Computed values

K2NaRuO5 [P31, #144]
functional: r2SCAN
theoretical density: 3.33 g/cm3
formation energy ΔEcp relative to the most competing phases: 28 meV/atom
cohesive energy Ec: 4.01 eV atom⁻¹

K3Cu3W2S7 [P21, #4]
functional: r2SCAN
theoretical density: 3.86 g/cm3
formation energy ΔEcp relative to the most competing phases: 37 meV/atom
cohesive energy Ec: 4.25 eV atom⁻¹

Ti9GeS16 [C2/m, #12]
functional: r2SCAN
theoretical density: 3.38 g/cm3
formation energy ΔEcp relative to the most competing phases: 22 meV/atom
cohesive energy Ec: 5.06 eV atom⁻¹
total density of states (TDOS) at EF: 0.49 per eV per atom

Ni3Pt2Be4 [I4/mmm, #139]
functional: r2SCAN
theoretical density: 10.98 g/cm3
formation energy ΔEcp relative to the most competing phases: 81 meV/atom
cohesive energy Ec: 5.00 eV atom⁻¹
total density of states (TDOS) at EF: 0.38 per eV per atom

Na2Ti4O9 [C2/m]
functional: PBEsol
theoretical density: 3.66 g/cm3
formation energy ΔEcp relative to the most competing phases: 14 meV/atom

ordered Na0.25Li1.75O [R-3m, #166]
functional: r2SCAN
theoretical density: 2.13 g/cm3
cohesive energy Ec: 3.82 eV atom⁻¹

Rh5IrAs3 [Amm2, #38]
functional: r2SCAN
theoretical density: 11.66 g/cm3
formation energy ΔEcp relative to the most competing phases: 198 meV/atom
cohesive energy Ec: 5.06 eV atom⁻¹
total density of states (TDOS) at EF: 0.82 per eV per atom

La3Bi5O8I4Cl4 [P4mm, #99]
functional: r2SCAN+rVV10
theoretical density: 7.09 g/cm3
formation energy ΔEcp relative to the most competing phases: 10 meV/atom
cohesive energy Ec: 4.55 eV atom⁻¹

Y5Ag2Sb [I4/mcm]
functional: r2SCAN+rVV10
theoretical density: 6.12 g/cm3
formation energy ΔEcp relative to the most competing phases: 17 meV/atom
cohesive energy Ec: 4.37 eV atom⁻¹
total density of states (TDOS) at EF: 0.84 per eV per atom

Ba4Nb12O19 [Pmmm]
functional: r2SCAN
theoretical density: 6.97 g/cm3
formation energy ΔEcp relative to the most competing phases: 26 meV/atom
cohesive energy Ec: 6.66 eV atom⁻¹
total density of states (TDOS) at EF: 0.23 per eV per atom

CaTi2O4 [Cmcm, #63]
functional: r2SCAN+U
theoretical density: 4.28 g/cm3
formation energy ΔEcp relative to the most competing phases: -65 meV/atom

Tl2La4O4Te3 [I4/mmm]
functional: r2SCAN
theoretical density: 7.13 g/cm3
cohesive energy Ec: 5.53 eV atom⁻¹

CoWN2 [P63/mmc]
functional: r2SCAN
theoretical density: 11.65 g/cm3
formation energy ΔEcp relative to the most competing phases: -4 meV/atom
cohesive energy Ec: 5.92 eV atom⁻¹
total density of states (TDOS) at EF: 0.01 per eV per atom

ordered MgTe0.08S0.92 [Immm, #71]
functional: r2SCAN
theoretical density: 2.90 g/cm3
cohesive energy Ec: 3.89 eV atom⁻¹

KBa2LaPd4 [P21/m]
functional: r2SCAN
theoretical density: 6.21 g/cm3
formation energy ΔEcp relative to the most competing phases: 118 meV/atom
cohesive energy Ec: 3.66 eV atom⁻¹
total density of states (TDOS) at EF: 0.09 per eV per atom

Mg2Sc2Zr2N3 [P-3m1]
functional: r2SCAN
theoretical density: 4.33 g/cm3
cohesive energy Ec: 5.51 eV atom⁻¹
total density of states (TDOS) at EF: 0.438 per eV per atom

Ba2ScWO5N [I4mm, #107]
functional: r2SCAN
theoretical density: 7.09 g/cm3
formation energy ΔEcp relative to the most competing phases: -2 meV/atom
cohesive energy Ec: 6.39 eV atom⁻¹

Nb5VO15 [P-1, #2]
functional: r2SCAN
theoretical density: 5.08 g/cm3
cohesive energy Ec: 6.59 eV atom⁻¹

LiBaSb [P63/mmc, #194]
functional: r2SCAN
theoretical density: 4.58 g/cm3
formation energy ΔEcp relative to the most competing phases: -66 meV/atom
cohesive energy Ec: 3.20 eV atom⁻¹

NbW2Au [P4/nmm, #129]
functional: r2SCAN
theoretical density: 16.36 g/cm3
cohesive energy Ec: 6.46 eV atom⁻¹
total density of states (TDOS) at EF: 0.648 per eV per atom

CaUO4 [R-3m]
functional: r2SCAN+rVV10
theoretical density: 7.52 g/cm3
cohesive energy Ec: 6.79 eV atom⁻¹
lab value: density = 7.45 g/cm³

InSn4Te2 [R3m, #160]
functional: r2SCAN
theoretical density: 5.65 g/cm3
formation energy ΔEcp relative to the most competing phases: 34 meV/atom
cohesive energy Ec: 3.03 eV atom⁻¹

Bi24Cu7FeO48 [C2, #5]
functional: r2SCAN+U
theoretical density: 8.52 g/cm3
formation energy ΔEcp relative to the most competing phases: 80 meV/atom

ScAuSi [F-43m]
functional: r2SCAN
theoretical density: 7.69 g/cm3
cohesive energy Ec: 4.76 eV atom⁻¹